r2SCAN+rVV10 predicts that UHg₂F₆ in P3̄1m has a mean net atomic charge of Hg from Bader analysis of 0.46 e, a mean net atomic charge of U from Bader analysis of 3.13 e and a mean net atomic charge of F from Bader analysis of -0.67 e.

DFT-r2SCAN gives CdPbTl₄O₈ in R3m a mean net atomic charge of Tl from Bader analysis of 1.40 e, a mean net atomic charge of Pb from Bader analysis of 1.97 e, a mean net atomic charge of Cd from Bader analysis of 1.26 e and a mean net atomic charge of O from Bader analysis of -1.11 e.

DFT-HSE06 gives CuTmB₅O₁₀ in Ibam (remark: 4f moments left out) a maximum magnitude of the atomic-sphere moment μ(Cu) of 0.78 μ_B.

r2SCAN+rVV10 predicts that I-aurous bromide has a density of states effective mass for electrons of 0.20 m_0, a CB effective density of states at room temperature of 2.2e+18 per cm³, a splitting between the lowest and second-lowest conduction bands of 0.17 eV, an effective mass (holes) of 0.69 m_0, a m*_DOS,h of 1.2 m_0 and an effective density of states for holes at room temperature of 3.4e+19 per cm³.

DFT-r2SCAN gives Pt₂SbSe₃ in P3̄m1 an average atomic basin volume of platinum from Bader analysis of 19.6 Å^3, an average atomic basin volume of antimony from Bader analysis of 23.6 Å^3 and an average atomic basin volume of selenium from Bader analysis of 22.1 Å^3.

r2SCAN+rVV10 predicts that Rb5Br2Cl3 in C2/m has an EFG Vzz (Br) of 1.15 ×10²¹ V/m², an EFG asymmetry (Br) of 0.24, an absolute value of the nuclear quadrupole coupling constant of bromine of 8.55 MHz and a highest nuclear quadrupole resonance frequency of bromine of 4.32 MHz.

DFT-r2SCAN predicts that Ca2FeNi3As4 in P-4m2 has a g(EF) of 0.48 per eV per atom.

DFT-r2SCAN gives MgCu₂SiS₄ in I4̄2m a conduction-band effective mass parallel to the ab plane of 0.27 m_0 and an electron effective mass along c of 0.38 m_0.

DFT-r2SCAN gives Ni₂Fe in Pnma a Fe local moment of 3.12 μ_B.

r2SCAN+rVV10 shifted to the HSE06 gap gives NpTlCsSe₃ in P2₁/m a refractive index at 589 nm in a direction 16° from the a axis of 2.74, a nb(589 nm) of 3.20 and a principal index of refraction at λ = 589 nm with vibration direction 23° from c of 3.32.

r2SCAN+rVV10 shifted to the HSE06 gap gives Tl2CdBr2F2 in I4/mmm a n(0) of 2.07, an optical dielectric constant of 4.28, a real part of the complex refractive index at 589 nm of 2.14, a birefringence in the long-wavelength limit of 0.010, a birefringence value (Δn) at λ = 589 nm of 0.016 and a Vd of 20.

DFT-r2SCAN gives Pd₆Ni₂V in C2/m a shear modulus μ of 69.3 GPa, a Young's modulus of elasticity of 184 GPa, a Poisson's ratio ν of 0.33, a mass per unit volume of 10.8 g/cm³, a bulk modulus of 177 GPa and a Ranganathan–Ostoja-Starzewski anisotropy index of 1.0.

r2SCAN+U predicts that RhCoNiO₄ in P4₁22 has an EFG Vzz (Ni) of -0.68 ×10²¹ V/m², an EFG asymmetry (Ni) of 0.71, an absolute value of the nuclear quadrupole coupling constant of nickel of 2.65 MHz, a highest nuclear quadrupole resonance frequency of nickel of 1.43 MHz, an EFG Vzz (Co) of -0.72 ×10²¹ V/m² and an EFG asymmetry (Co) of 0.07.

DFT-r2SCAN gives IrNi₃Hf₄ in Pm an average interband contribution to Im(ε) in the 800–2500 nm range of 39.

DFT-r2SCAN gives Ca3Rh4Ge4 in Immm an unscreened Drude plasma energy of 3.58 eV, a minimum Drude plasma frequency over polarization directions of 2.66 eV, a position of the lowest plasmon resonance of 14.74 eV, a quasi-static Q_LSPR (−ε1/ε2) at 633 nm of 0.24, a total solar absorptance of an opaque surface of 42 % and a visible transmittance T_vis at a film thickness of 10 nm of 29 %.

DFT-r2SCAN gives Nb2VIr in Ama2 a Nb 4d PDOS per atom integrated over occupied states of 4.3, a Nb 4d-band center vs. EF (occupied states) of -2.55 eV, a V 3d PDOS per atom integrated over occupied states of 3.8, a V 3d-band center vs. EF (occupied states) of -1.78 eV, an Ir 5d PDOS per atom integrated over occupied states of 7.8 and an Ir 5d-band center vs. EF (occupied states) of -3.71 eV.

DFT-r2SCAN gives Ti3Ni2RhGa3 in P-62m a formation energy from the elements of -0.64 eV atom⁻¹.

DFT-r2SCAN predicts that SnAu₂Ag₃ in Fddd has an Ag 4d PDOS per atom integrated over occupied states of 9.8, an Ag 4d-band center vs. EF (occupied states) of -4.95 eV, an Au 5d PDOS per atom integrated over occupied states of 9.8, an Au 5d-band center vs. EF (occupied states) of -4.55 eV, a Sn 5s PDOS per atom integrated over occupied states of 1.7 and a Sn 5s-band center vs. EF (occupied states) of -7.57 eV.

DFT-r2SCAN predicts that Ca4MgB3N6 in Im-3m (remark: metallic, and in good metals electrons carry most of the heat) has a ratio of bulk modulus to shear modulus of 2.28, a longitudinal wave speed cL of 7.49 km s⁻¹, a transverse elastic wave velocity vt of 3.94 km s⁻¹, an average acoustic velocity of 4.41 km s⁻¹, a θ_Debye of 561 K and a minimum lattice thermal conductivity κ_min of 1.6 W m⁻¹ K⁻¹.

r2SCAN+rVV10 predicts that Li₄Cs₂SbAs in Pmm2 has a first-neighbor distance r(Li–Li) of 2.56 Å, a first-neighbor distance r(Li–As) of 2.60 Å, a first-neighbor distance r(Li–Sb) of 2.76 Å and a first-neighbor distance r(Cs–Li) of 3.54 Å.

DFT-r2SCAN predicts that FeMoNb₆ in I4/mmm has an ωp of 5.61 eV, a root-mean-square Fermi velocity of 5.23 ×10⁵ m/s, a figure of merit ρ0λ of 8.84 ×10⁻¹⁶ Ω m², a lowest plasma frequency ωp of 4.37 eV, a largest principal plasma frequency of 6.14 eV and a ρλ product along the best axis of 7.39 ×10⁻¹⁶ Ω m².

DFT-r2SCAN predicts that Cu₄SrP₂ in P4₂/mnm has an unscreened Drude plasma energy of 3.13 eV, a minimum Drude plasma frequency over polarization directions of 2.63 eV, a position of the lowest plasmon resonance of 15.88 eV, a total solar absorptance of an opaque surface of 54 %, a visible transmittance T_vis at a film thickness of 10 nm of 26 % and a width of the hyperbolic region of 0.00 eV.

r2SCAN shifted to the HSE06 gap predicts that TlMnAuS2 in Cmme has a theoretical absorption onset relative to the band gap of 0.10 eV, a direct-transition absorption onset at α = 10 × 10⁴ cm⁻¹ of 2.34 eV, a 589 nm absorption coefficient due to k-conserving transitions of 5.5 per μm and an ideal solar cell efficiency for a 0.5 μm thick absorber with direct absorption only of 27.7 %.

DFT-r2SCAN gives Al₂Au₂Ba in I4/mmm an atomic volume of 23.5 Å3/atom.